DFT results

We ran r²SCAN+U on K4U3PuO12 in Im-3m, no. 229 and found that its total magnetic moment per atom is 0.00 μB/atom.

When KTbP2O7·2H2O in P21/c, no. 14 is calculated with r2SCAN meta-GGA (remark: 4f levels left out), the ∂Eg/∂p is 84.5 meV/GPa, the calculated band-gap deformation potential dE_g/d ln V is -3.80 eV, the calculated logarithmic volume derivative of the minimum direct bandgap is -3.82 eV and the bulk modulus B is 45.0 GPa.